Computed values

Zn2InAs2 (space group I4/mmm, No. 139) / LDA / cell volume per atom: 19.9 Å³ per atom